HfSnO4 (space group P-4m2) / DFT-PBEsol / atomic volume: 11.2 A^3/atom
KNaTeO3 (space group P3) / DFT-PBEsol / directionally averaged hole effective mass (harmonic mean): 1.827 m0 / highest Gamma-point phonon wavenumber of the calculated cell: 738.6 cm^-1
ordered GaSe0.5S0.5 (space group P3m1), Ga_Se^{×} (site 4 of 4), 48-atom host supercell / PBE+D3(BJ) (remark: doubtful) / M_tot per cell: 0.122 Bohr magnetons / maximum local spin moment: 0.014 Bohr magnetons
RuAsP (space group Pmn2_1), As_Ru^{×}, 24-atom host supercell / DFT-PBEsol / average outward displacement of the defect's nearest neighbors: 0.108 angstrom / largest host-atom relaxation distance: 0.262 angstrom
Ga2AlP2As (space group P3m1), Ge_Al, on 1 of 4 sublattice sites / LAK (remark: doubtful: it includes the strain energy of another functional's geometry) / energy of substitution: 2.29 eV
SrSi2(001) surface (space group P4_332), 8.1-Å-thick slab / hybrid DFT (HSE06) / vacuum work function: 3.82 eV
cubic CdSe(110) surface (space group F-43m), 4.4-Å-thick slab / DFT-PBE / ionization potential: 5.77 eV [lab value: CdSe (phase not stated): ionisation energy = 6.62 eV (single crystal, (110) face, 1x1 surface)]
FeB-type TiSi(010) surface, 9.1-Å-thick slab / DFT-PBE / D(E) averaged from about 0.2 eV below to about 0.2 eV above E_F: 0.600 states/eV per atom
ordered ZnTe0.75Se0.25 (space group P-43m) / DFT (LDA) / m_e*: 0.08 m0
SrAg2(110) surface (space group Imma), 4.1-Å-thick slab / PBE+D3(BJ) (remark: doubtful: it includes the strain energy of another functional's geometry) / surface energy: 0.95 J/m^2
In3Ga3Se4Te2 (space group Cm), sheet, 1L / PBE+D3(BJ) / m_e*: 0.17 m0
AgPb4O4Cl (space group P4/n) / DFT (LDA) (remark: doubtful: it includes the strain energy of another functional's geometry) / heat of formation: -1.07 eV atom⁻¹
RhTe (space group P6_3/mmc) / DFT-PBE / D(E) averaged from about 0.4 eV below to about 0.4 eV above E_F: 0.640 states/eV per atom
RuNiAl2 (space group P4/mmm), Fe_Ni, with 25% iron / LAK / D(E) averaged from about 0.4 eV below to about 0.4 eV above E_F: 0.388 states/eV per atom
CuSnO2 (space group P4mm), sheet, layer count 4 / PBE+D3(BJ) (remark: doubtful) / cleavage energy: 0.39 J/m^2
GaAl6PAs6 (space group Imm2), Ga_i^{×}, pure-element reservoirs, 28-atom supercell / DFT (LDA) (remark: doubtful: it includes the strain energy of another functional's geometry) / formation energy: 2.24 eV
HgMg3S2Te2 (space group P3m1) / DFT-PBEsol / heat of formation: -0.85 eV atom⁻¹
omega-phase Ti, Ti_i^{×}, 36-atom host supercell / DFT (LDA) / D(E) averaged from about 0.4 eV below to about 0.4 eV above E_F: 1.135 states/eV per atom
AlTaO4 (space group C2/m), (100) surface, 17.4 Å film / DFT-PBEsol / ionization potential: 7.62 eV
Ba3Si4 (space group P4_2/mnm), Cs_Ba (site 2 of 3), on 1 of 12 sublattice sites / DFT (r2SCAN) / energy of substitution: 2.13 eV
SnGeSSe (space group R3m), V_Ge^{×}, 28-atom host supercell / hybrid DFT (HSE06) / calculated largest spacing between adjacent energy levels near the Fermi level: 0.535 eV / calculated ε(lowest unoccupied) − ε(highest occupied): 0.000 eV
Ta2CSe (space group P-6m2) / DFT-PBE (remark: without LO-TO splitting) / highest optical phonon frequency at Γ: 531 cm^-1
SnGe2SeTe2 (space group P3m1) / rSCAN / m_e*: 0.20 m0
W2MoN3 (space group P-6m2) / DFT-PBE / D(E) averaged from about 0.4 eV below to about 0.4 eV above E_F: 0.513 states/eV per atom